A random alloy of Sn0.5Ti0.5O2 (P42/mnm) was studied in r2SCAN meta-GGA, where its mean nearest neighbour distances (Sn–O) equals 2.05 Å and its mean nearest neighbour distances (Ti–O) equals 1.98 Å.
A substitutionally disordered alloy of Sc$_{0.625}$Y$_{0.375}$VO$_4$ (I4$_1$/amd, no. 141) was studied in r2SCAN meta-GGA, where its mean nearest neighbour distances (Sc–O) equals 2.26 Å and its mean nearest neighbour distances (Y–O) equals 2.35 Å.
Within r2SCAN meta-GGA, a substitutionally disordered alloy of Ni$_{2.25}$Fe$_{0.75}$Ge (Pm-3m, no. 221) is found to have a mean nearest neighbour distances (Ni–Ni) of 2.53 Å, a mean nearest neighbour distances (Ni–Fe) of 2.53 Å, a mean nearest neighbour distances (Ni–Ge) of 2.51 Å, a mean nearest neighbour distances (Fe–Fe) of 2.50 Å and a mean nearest neighbour distances (Fe–Ge) of 2.56 Å.
A random alloy of AgGa0.5Al0.5O2 (R-3m) was studied in r2SCAN meta-GGA, where its mean nearest neighbour distances (Ga–O) equals 1.99 Å and its mean nearest neighbour distances (Al–O) equals 1.92 Å.
A random alloy of SrV0.5Nb0.5O3 (Pm-3m) was studied in r2SCAN+U, where its mean nearest neighbour distances (V–O) equals 2.01 Å and its mean nearest neighbour distances (Nb–O) equals 1.99 Å.
Within r2SCAN meta-GGA, a substitutionally disordered alloy of Ga$_{0.75}$Fe$_{0.25}$N (F-43m, no. 216) is found to have a mean nearest neighbour distances (Ga–N) of 1.95 Å and a mean nearest neighbour distances (Fe–N) of 1.96 Å.
A substitutionally disordered alloy of Cu$_2$Cd$_{0.75}$Zn$_{0.25}$GeS$_4$ (Pmn2$_1$, no. 31) was studied in r2SCAN meta-GGA, where its mean nearest neighbour distances (Cd–S) equals 2.54 Å and its mean nearest neighbour distances (Zn–S) equals 2.37 Å.
A substitutionally disordered alloy of Ni$_{0.875}$Mg$_{0.125}$TiO$_3$ (R-3, no. 148) was studied in r2SCAN+U, where its mean nearest neighbour distances (Ni–O) equals 2.08 Å and its mean nearest neighbour distances (Mg–O) equals 2.09 Å.
Within r2SCAN+rVV10, a substitutionally disordered alloy of InAlP (In fraction 0.369) (F-43m, no. 216) is found to have a mean nearest neighbour distances (In–P) of 2.53 Å and a mean nearest neighbour distances (Al–P) of 2.38 Å.
A substitutionally disordered alloy of Ge$_{0.95}$Cd$_{0.05}$Se (Pnma, no. 62) was studied in r2SCAN+rVV10, where its mean nearest neighbour distances (Ge–Se) equals 2.56 Å and its mean nearest neighbour distances (Cd–Se) equals 2.70 Å.
Within r2SCAN meta-GGA, a substitutionally disordered alloy of Co$_2$Fe$_{0.75}$Hf$_{0.25}$Al (Fm-3m, no. 225) is found to have a mean nearest neighbour distances (Co–Fe) of 2.47 Å and a mean nearest neighbour distances (Co–Hf) of 2.55 Å.
A substitutionally disordered alloy of Zn$_{0.75}$Cu$_{0.25}$WO$_4$ (P2/c, no. 13) was studied in r2SCAN meta-GGA, where its mean nearest neighbour distances (Zn–O) equals 2.11 Å and its mean nearest neighbour distances (Cu–O) equals 2.09 Å.
Within r2SCAN meta-GGA, a substitutionally disordered alloy of AgIn$_{0.233}$Sc$_{0.767}$O$_2$ (R-3m, no. 166) is found to have a mean nearest neighbour distances (In–O) of 2.17 Å and a mean nearest neighbour distances (Sc–O) of 2.12 Å.
A substitutionally disordered alloy of LaRuPt (Fd-3m, no. 227) was studied in r2SCAN meta-GGA, where its mean nearest neighbour distances (Ru–Ru) equals 2.69 Å, its mean nearest neighbour distances (Ru–Pt) equals 2.75 Å and its mean nearest neighbour distances (Pt–Pt) equals 2.77 Å.
Within r2SCAN meta-GGA, a random alloy of Sc0.369Y0.631N (Fm-3m) is found to have a mean nearest neighbour distances (Sc–N) of 2.34 Å and a mean nearest neighbour distances (Y–N) of 2.41 Å.
Within r2SCAN meta-GGA, a substitutionally disordered alloy of V$_{0.25}$La$_{0.75}$Pd$_3$ (Pm-3m, no. 221) is found to have a mean nearest neighbour distances (V–Pd) of 2.82 Å and a mean nearest neighbour distances (La–Pd) of 2.95 Å.
Within r2SCAN meta-GGA, a substitutionally disordered alloy of Ba$_3$V$_{0.7}$Nb$_{1.3}$O$_8$ (R-3m, no. 166) is found to have a mean nearest neighbour distances (V–O) of 1.71 Å and a mean nearest neighbour distances (Nb–O) of 1.85 Å.
Within r2SCAN+rVV10, a substitutionally disordered alloy of GeSeTe (Te fraction 0.062) (Pnma, no. 62) is found to have a mean nearest neighbour distances (Ge–Se) of 2.56 Å and a mean nearest neighbour distances (Ge–Te) of 2.74 Å.
Within r2SCAN meta-GGA, a substitutionally disordered alloy of InScN (In fraction 0.867) (P6$_3$mc, no. 186) is found to have a mean nearest neighbour distances (In–N) of 2.16 Å and a mean nearest neighbour distances (Sc–N) of 2.11 Å.
Within r2SCAN meta-GGA, a substitutionally disordered alloy of YMo$_{0.25}$Mn$_{0.75}$B$_4$ (Pbam, no. 55) is found to have a mean nearest neighbour distances (Mo–Mn) of 2.50 Å, a mean nearest neighbour distances (Mo–B) of 2.33 Å, a mean nearest neighbour distances (Mn–Mn) of 2.55 Å and a mean nearest neighbour distances (Mn–B) of 2.30 Å.
Within r2SCAN meta-GGA, a random alloy of VAl2.25Pt0.75 (I4/mmm) is found to have a mean nearest neighbour distances (V–Al) of 2.74 Å, a mean nearest neighbour distances (V–Pt) of 2.78 Å, a mean nearest neighbour distances (Al–Al) of 2.78 Å, a mean nearest neighbour distances (Al–Pt) of 2.70 Å and a mean nearest neighbour distances (Pt–Pt) of 2.87 Å.
Within r2SCAN+rVV10, a substitutionally disordered alloy of Ge(Se$_{0.1095}$S$_{0.8905}$)$_2$ (I-42d, no. 122) is found to have a mean nearest neighbour distances (Ge–Se) of 2.35 Å and a mean nearest neighbour distances (Ge–S) of 2.23 Å.
Within r2SCAN meta-GGA, a substitutionally disordered alloy of Nb$_{1.167}$V$_{3.833}$Se$_4$ (I4/m, no. 87) is found to have a mean nearest neighbour distances (Nb–Nb) of 2.75 Å, a mean nearest neighbour distances (Nb–V) of 2.75 Å, a mean nearest neighbour distances (Nb–Se) of 2.70 Å, a mean nearest neighbour distances (V–V) of 2.78 Å and a mean nearest neighbour distances (V–Se) of 2.63 Å.
A substitutionally disordered alloy of Ta$_{0.25}$Y$_{0.75}$B$_2$ (P6/mmm, no. 191) was studied in r2SCAN meta-GGA, where its mean nearest neighbour distances (Ta–B) equals 2.59 Å and its mean nearest neighbour distances (Y–B) equals 2.65 Å.